Calculated properties

With r²SCAN, we obtain for Mg3K2H8 in C2/m a Vzz(K) of -2.05 ×10²¹ V/m², an EFG asymmetry (K) of 0.51, a magnitude of CQ(K) of 2.99 MHz and a highest K NQR frequency of 1.56 MHz.

Calculations on Y3PtIn3Ge2 in P-62m with r²SCAN yield a Vzz(Y) of 0.95 ×10²¹ V/m², an EFG asymmetry (Y) of 0.42, a Vzz(In) of -11.0 ×10²¹ V/m², an EFG asymmetry (In) of 0.12, a magnitude of CQ(In) of 206 MHz and a highest In NQR frequency of 34.3 MHz.

Calculations on CePtAl2 in Cmcm with r²SCAN yield a Vzz(Al) of 2.49 ×10²¹ V/m², an EFG asymmetry (Al) of 0.20, a magnitude of CQ(Al) of 8.82 MHz and a highest Al NQR frequency of 2.63 MHz.

Calculations on ZnC4N6 in Pnma with r²SCAN+rVV10 yield a Vzz(Zn) of -0.81 ×10²¹ V/m², an EFG asymmetry (Zn) of 0.38, a magnitude of CQ(Zn) of 2.39 MHz and a highest Zn NQR frequency of 0.698 MHz.

Calculations on PdY2Ge in Amm2 with r²SCAN yield a Vzz(Pd) of 12.7 ×10²¹ V/m², an EFG asymmetry (Pd) of 0.17, a magnitude of CQ(Pd) of 203 MHz, a highest Pd NQR frequency of 60.6 MHz, a Vzz(Ge) of 1.50 ×10²¹ V/m² and an EFG asymmetry (Ge) of 0.95.

Calculations on Pd3La2Ca in P4/mmm with r²SCAN yield a Vzz(Ca) of 1.01 ×10²¹ V/m², an EFG asymmetry (Ca) of 0.00, a magnitude of CQ(Ca) of 0.995 MHz, a highest Ca NQR frequency of 0.213 MHz, a Vzz(La) of -2.37 ×10²¹ V/m² and an EFG asymmetry (La) of 0.00.

Calculations on CeAgCs2I6 in Fm-3m with r²SCAN+U yield a Vzz(Cs) of 0.00 ×10²¹ V/m², a Vzz(Ag) of 0.00 ×10²¹ V/m², a Vzz(Ce) of 0.00 ×10²¹ V/m², a Vzz(I) of 18.2 ×10²¹ V/m², an EFG asymmetry (I) of 0.00 and a magnitude of CQ(I) of 302 MHz.

With r²SCAN+rVV10, we obtain for MgAgAcTe3 in P21/m a Vzz(Ag) of 1.07 ×10²¹ V/m², an EFG asymmetry (Ag) of 0.27, a Vzz(Mg) of -0.49 ×10²¹ V/m², an EFG asymmetry (Mg) of 0.45, a magnitude of CQ(Mg) of 2.36 MHz and a highest Mg NQR frequency of 0.681 MHz.

Calculations on Al5RhLa in P4/mmm with r²SCAN yield a Vzz(Rh) of -2.20 ×10²¹ V/m² and an EFG asymmetry (Rh) of 0.00.

With r²SCAN, we obtain for Zr5ZnSi3 in P63/mcm a Vzz(Zn) of -2.49 ×10²¹ V/m², an EFG asymmetry (Zn) of 0.00, a magnitude of CQ(Zn) of 7.36 MHz, a highest Zn NQR frequency of 2.21 MHz, a Vzz(Si) of 1.91 ×10²¹ V/m² and an EFG asymmetry (Si) of 0.99.

Calculations on Fe(SO4)F in C2/c with r²SCAN+U yield a Vzz(Fe) of 2.16 ×10²¹ V/m², an EFG asymmetry (Fe) of 0.45, a Vzz(S) of -1.08 ×10²¹ V/m², an EFG asymmetry (S) of 0.86, a magnitude of CQ(S) of 1.80 MHz and a highest S NQR frequency of 1.01 MHz.

Calculations on AmSc2Ra3O9 in P-3m1 with r²SCAN yield a Vzz(Sc) of 0.85 ×10²¹ V/m², an EFG asymmetry (Sc) of 0.32, a magnitude of CQ(Sc) of 4.54 MHz and a highest Sc NQR frequency of 0.962 MHz.

Calculations on SnPtRuMg in Pmmm with r²SCAN yield a Vzz(Mg) of -1.06 ×10²¹ V/m², an EFG asymmetry (Mg) of 0.38, a magnitude of CQ(Mg) of 5.08 MHz, a highest Mg NQR frequency of 1.48 MHz, a Vzz(Ru) of 4.61 ×10²¹ V/m² and an EFG asymmetry (Ru) of 0.67.

With r²SCAN, we obtain for Sc2Fe2In in C2/m a Vzz(Sc) of -0.62 ×10²¹ V/m², an EFG asymmetry (Sc) of 0.87, a magnitude of CQ(Sc) of 3.29 MHz, a highest Sc NQR frequency of 0.647 MHz, a Vzz(Fe) of -3.54 ×10²¹ V/m² and an EFG asymmetry (Fe) of 0.18.

Calculations on C15H15Br2NO4 in P-1 with r²SCAN+rVV10 yield a Vzz(N) of -6.52 ×10²¹ V/m², an EFG asymmetry (N) of 0.10, a magnitude of CQ(N) of 3.22 MHz and a highest N NQR frequency of 2.50 MHz.

Calculations on B19′ CuZr martensite with r²SCAN yield a Vzz(Zr) of -4.47 ×10²¹ V/m², an EFG asymmetry (Zr) of 0.58, a magnitude of CQ(Zr) of 19.0 MHz, a highest Zr NQR frequency of 5.39 MHz, a Vzz(Cu) of 5.03 ×10²¹ V/m² and an EFG asymmetry (Cu) of 0.06.

With r²SCAN, we obtain for BiYBa2O6 in R-3 a Vzz(Ba) of 3.39 ×10²¹ V/m², an EFG asymmetry (Ba) of 0.00, a magnitude of CQ(Ba) of 19.3 MHz, a highest Ba NQR frequency of 9.67 MHz, a Vzz(Y) of 1.07 ×10²¹ V/m² and an EFG asymmetry (Y) of 0.00.

With r²SCAN, we obtain for Zr6CO2 in P-31m a Vzz(Zr) of -7.61 ×10²¹ V/m², an EFG asymmetry (Zr) of 0.10, a magnitude of CQ(Zr) of 32.4 MHz, a highest Zr NQR frequency of 9.69 MHz, a Vzz(C) of 0.06 ×10²¹ V/m² and an EFG asymmetry (C) of 0.00.

With r²SCAN+rVV10, we obtain for Na6Sn2Se7 in C2/c a Vzz(Sn) of 7.75 ×10²¹ V/m² and an EFG asymmetry (Sn) of 0.16.

With r²SCAN, we obtain for CuLaAsP in I4/mmm a Vzz(P) of 0.23 ×10²¹ V/m² and an EFG asymmetry (P) of 0.00.

Calculations on UCs2S2F2 in C2/m with r²SCAN+rVV10 yield a Vzz(Cs) of -6.14 ×10²¹ V/m², an EFG asymmetry (Cs) of 0.29, a magnitude of CQ(Cs) of 0.509 MHz, a highest Cs NQR frequency of 0.108 MHz, a Vzz(S) of -0.52 ×10²¹ V/m² and an EFG asymmetry (S) of 0.38.

With r²SCAN, we obtain for MnS2 in Pnnm a Vzz(Mn) of 1.45 ×10²¹ V/m², an EFG asymmetry (Mn) of 0.27, a magnitude of CQ(Mn) of 11.6 MHz, a highest Mn NQR frequency of 3.43 MHz, a Vzz(S) of -4.29 ×10²¹ V/m² and an EFG asymmetry (S) of 0.85.

With r²SCAN+U+rVV10, we obtain for CuAmBr6 in C2/m a Vzz(Cu) of -10.1 ×10²¹ V/m², an EFG asymmetry (Cu) of 0.06, a magnitude of CQ(Cu) of 53.6 MHz and a highest Cu NQR frequency of 26.8 MHz.

With r²SCAN, we obtain for sodalite-type Al3Li4Ge3O12Br a Vzz(O) of 8.78 ×10²¹ V/m², an EFG asymmetry (O) of 0.50, a magnitude of CQ(O) of 5.43 MHz, a highest O NQR frequency of 1.56 MHz and a Vzz(Br) of 0.00 ×10²¹ V/m².